Simulation summary

| Compound | Symmetry | System | Method | Remark | Result |
|---|---|---|---|---|---|
| Mn(SO4)2 | C2/m | (1 0 0) facet, top layer O, then S, O and 2 O | r2SCAN+U+rVV10 | - | specific surface energy 0.2 J m⁻² |
| ordered MgSe0.75S0.25 | Pmn21 | Er dopant on a Mg site, site 4b at 0.24 0.67 0.0 | r2SCAN+rVV10 with HSE06 band edges | further charges may be stable; 4f levels left out | (+1/0) charge transition level above the VBM 3.45 eV; (+1/0) charge transition level below the CBM 0.41 eV |
| Ga2O3 | Pbcn | Er on Ga's site, in the growth that favours it most | r2SCAN with HSE06 band edges | further charges may be stable | defect formation energy at the valence band maximum (q = +2) 0.58 eV; defect formation energy at the valence band maximum (q = +1) 0.78 eV; defect formation energy at the valence band maximum (q = 0) 1.73 eV |
| L12 TiAl3 | - | rhodium dissolved at low concentration | r2SCAN meta-GGA | it replaces Al; with a chemical potential of -0.22 eV for the replaced atom | solution energy relative to the elemental solute -2.60 eV |
| orthorhombic PdSe2 | - | calcium dissolved at low concentration | r2SCAN+rVV10 | it replaces Pd | solution enthalpy at the solid solubility limit 1.48 eV; volume change 9.5 Å³ per solute atom |
| Ca8Sb5Te | I-4 | (101) surface, ending in Ca over Te and, on the other side, ending in Sb over Ca and Sb | r2SCAN+rVV10 | - | γ_avg 0.87 J m⁻²; mean tensile surface stress averaged over in-plane directions 0.2 N/m |
| InGaZnO4 | P2/m | vacancy of In next to interstitial H, an ordered alloy | r2SCAN meta-GGA | - | (-1/-2) charge transition level above the VBM 0.45 eV |
| MnAl10 | Fd-3m | (1 1 1) facet, top layer 3 Al, then 3 Al and 3 Al | r2SCAN meta-GGA | - | vacuum work function 4.3 eV |
| magnesite (MgCO3) | - | F dopant on an O site | HSE06 hybrid DFT | - | (+1/0) charge transition level above the VBM 4.22 eV; (+1/0) charge transition level below the CBM 2.94 eV; (0/-1) charge transition level above the VBM 5.17 eV; (0/-1) charge transition level below the CBM 1.99 eV |
| MnB4 | Immm | (011) surface, ending in B over Mn | r2SCAN meta-GGA | - | vacuum work function 4.9 eV |
| NiAs-type ScTe | - | aluminum dissolved at low concentration | r2SCAN+rVV10 | it replaces Te | solution enthalpy at the solid solubility limit 0.59 eV; volume change -0.9 Å³ per solute atom |
| HgCdO2 | C2/m | (100) surface, ending in O over HgCd | r2SCAN meta-GGA | - | specific surface energy 0.5 J m⁻² |
| Cu3Mg(OH)6Cl2 | P-3m1 | - | r2SCAN+rVV10 | - | single-layer total magnetization 3 μB per formula unit; out-of-plane distance between a layer's outermost nuclei 4.05 angstrom; lattice strain on going from bulk to free-standing monolayer 0.0 %; bulk layer spacing d 5.72 angstrom; d_min (interlayer, atom to atom) 2.26 angstrom |
| V6Ga5 | P63/mmc | V migration by the interstitial mechanism, path: the easiest | r2SCAN on a learned potential's paths | - | Em 2.24 eV |
| AsTeSe4 | C2/m | (2 0 1) facet, top layer a half layer of Se, then Se and Te | r2SCAN+rVV10 | - | vacuum work function 4.8 eV |
| GeSe2 | Ibam | (1 0 0) facet, top layer Se, then Ge | r2SCAN+rVV10 | - | specific surface energy 0.1 J m⁻² |